B3LYP-D4/C-PCM gives transition state 3 in the aqueous-phase Ta–O scission of the Ta2O5 model cluster TaO(OH)2-OTaO(OH)2 by H3PO4 (2 further explicit waters, etchant at 1 mol/L, a path on which the metal first binds the new group; at this point: Ta-O breaks) a Ta-O distance (bond to the leaving group) of 3.150 Å and a magnitude of the imaginary frequency of 61 cm-1.
ωB97X-D3(BJ) predicts that the gas-phase ligand exchange Ta(CH3O)5 + SiH2Cl2 → Ta(CH3O)4Cl + SiH2ClOCH3 has a Ta-O distance (reacting bond in the first reactant) of 1.92 Å, a Ta-O Mayer bond order (reacting bond in the first reactant) of 1.05, a Hirshfeld charge on the Ta in the first reactant of 0.87 e, a Si-Cl distance (reacting bond in the second reactant) of 2.04 Å, a Si-Cl Mayer bond order (reacting bond in the second reactant) of 1.18 and a Hirshfeld charge on the Si in the second reactant of 0.35 e.
ωB97X-D3(BJ) predicts that the gas-phase protolysis Ta(CH3)3Cl2 + CH3OH → Ta(CH3O)(CH3)3Cl + HCl has a Ta-O distance (new bond in the first product) of 1.85 Å, a Ta-O Mayer bond order (new bond in the first product) of 1.20, a Hirshfeld charge on the Ta in the first product of 0.71 e, a H-Cl distance (new bond in the second product) of 1.28 Å and a H-Cl Mayer bond order (new bond in the second product) of 0.99.